With rev-vdW-DF2, we obtain for the reaction CH3OH* → CH2OH* + H* on Ru(0001) precovered with 1.3 dmbd per nm² (1.59 nm² cell, dmbd: 2,3-dimethylbutadiene) (remark: this method missed its lab check on clean surfaces' barriers; the clean surface's cell may differ in width) a transition-state destabilisation relative to the clean surface, both energies referenced to the gas (positive = less stable) of 0.15 eV.
With RPBE//rev-vdW-DF2, we obtain for the reaction Rh(CH2CHCHCH2)(Cp)* → Rh(CH2CHCCH2)(Cp)* + H* on Rh(211) precovered with 7.9 NH per nm² (surface cell area 1.78 nm²) (remark: it binds differently on the clean surface) a transition-state destabilisation relative to the clean surface, both energies referenced to the gas (positive = less stable) of 2.78 eV.
With RPBE//rev-vdW-DF2, we obtain for the reaction (CH3)2NNH2* → N(CH3)2* + NH2* on Mo(110) precovered with 2.3 (EtCp) per nm² (1.75 nm² cell) (remark: the clean surface's cell may differ in width) a transition-state destabilisation relative to the clean surface, both energies referenced to the gas (positive = less stable) of 1.55 eV.
Calculations on the reaction Ti(CH3)Cl3* → TiCl3* + CH3* on Si-terminated C54-TiSi2(111) precovered with 8.8 CH3 per nm² (1.36 nm² cell) with rev-vdW-DF2 (remark: this method missed its lab check on clean surfaces' barriers; the surface itself rearranges; the layer rearranges into a higher form than its reference, and a lower one may exist; may include a further rebuilding of the surface; only an estimate, as no saddle converged; it binds differently on the clean surface) yield a transition-state destabilisation relative to the clean surface, both energies referenced to the gas (positive = less stable) of 2.87 eV.
With RPBE//rev-vdW-DF2, we obtain for the reaction AlH3(N(CH3)3)* → AlH2(N(CH3)3)* + H* on Al-terminated θ-CuAl2(001) precovered with 2.2 Me-amd per nm² (1.83 nm² cell, Me-amd: N,N'-dimethylacetamidinate) (remark: the layer has a lower arrangement that the search missed; the layer rearranges into a higher form than its reference, and a lower one may exist; the clean surface's cell may differ in width) a transition-state destabilisation relative to the clean surface, both energies referenced to the gas (positive = less stable) of 1.54 eV.
With optB88-vdW//rev-vdW-DF2, we obtain for the reaction Ni(CO)4* → Ni(CO)3* + CO* on Si-terminated NiSi2(111) precovered with 2.6 N(CH3)2 per nm² (1.15 nm² cell) (remark: the same calculation in rev-vdW-DF2 missed its lab check on clean surfaces' barriers; it binds differently on the clean surface) a transition-state destabilisation relative to the clean surface, both energies referenced to the gas (positive = less stable) of 0.30 eV.
With rev-vdW-DF2, we obtain for the elementary step NbBr$_{5}$* → NbBr$_{4}$* + Br* on NbSi$_{2}$(10$\bar{1}$2) (Si termination) with CH$_{3}$ pre-adsorbed at 6.5 per nm² (surface cell area 1.53 nm²) (remark: this method missed its lab check on clean surfaces' barriers; the barrier may be far too high, as the path may not begin at the reactant's lowest pose; the surface itself rearranges; the layer rearranges into a higher form than its reference, and a lower one may exist; may include a further rebuilding of the surface; only an estimate, as no saddle converged; it binds differently on the clean surface) a transition-state destabilisation relative to the clean surface, both energies referenced to the gas (positive = less stable) of 2.61 eV.
With rev-vdW-DF2, we obtain for the reaction HBr* → Br* + H* on Al-terminated Al$_{3}$Ta(110) precovered with 7.2 Br per nm² (surface cell area 1.4 nm²) (remark: this method missed its lab check on clean surfaces' barriers; the layer has a lower arrangement that the search missed; the surface itself rearranges; may include a further rebuilding of the surface; the saddle is mainly another motion than the bond's breaking) a transition-state destabilisation relative to the clean surface, both energies referenced to the gas (positive = less stable) of 0.31 eV.
With r²SCAN+rVV10//rev-vdW-DF2, we obtain for the bond-breaking step Ir(CH$_{2}$CHCH$_{2}$)$_{3}$* → Ir(CH$_{2}$CHCH$_{2}$)$_{2}$(CH$_{2}$CHCH)* + hydrogen adatom on iridium (111) with a preadsorbed CH$_{2}$CHCH$_{2}$ density of 3.1 nm⁻² (surface cell area 1.61 nm²) (remark: the same calculation in rev-vdW-DF2 missed its lab check on clean surfaces' barriers; the barrier may be far too high, as the path may not begin at the reactant's lowest pose; the clean surface was searched harder than the layer; it binds differently on the clean surface) a transition-state destabilisation relative to the clean surface, both energies referenced to the gas (positive = less stable) of 0.89 eV.
Calculations on MoF$_{6}$(a) → MoF$_{5}$(a) + F(a) on Si-terminated t-MoSi$_{2}$(112) predosed to a coverage of 4.8 I atoms/nm² (surface cell area 1.24 nm²) with rev-vdW-DF2 (remark: this method missed its lab check on clean surfaces' barriers; the surface itself rearranges; the layer rearranges into a higher form than its reference, and a lower one may exist; the clean surface's value is doubtful) yield a transition-state destabilisation relative to the clean surface, both energies referenced to the gas (positive = less stable) of 1.35 eV.
Calculations on the reaction AlH(CH3)2* → AlH(CH3)* + CH3* on Al/Sc-terminated Al3Sc(111) precovered with 10.3 Sc per nm² (1.16 nm² cell) with rev-vdW-DF2 (remark: this method missed its lab check on clean surfaces' barriers; the program warned about an electronic state; the clean surface's value is doubtful; further bonds break past the saddle) yield a transition-state destabilisation relative to the clean surface, both energies referenced to the gas (positive = less stable) of -1.31 eV.
With rev-vdW-DF2, we obtain for the reaction Ni(CH2CHCH2)2* → Ni(CH2CHCH2)(CH2CHCH)* + H* on Ni-terminated δ-Ni2Si(100) (axes b < a < c) precovered with 2.9 CH2CHCH2 per nm² (1.05 nm² cell) (remark: this method missed its lab check on clean surfaces' barriers; the layer rearranges into a higher form than its reference, and a lower one may exist; it binds differently on the clean surface) a transition-state destabilisation relative to the clean surface, both energies referenced to the gas (positive = less stable) of 2.27 eV.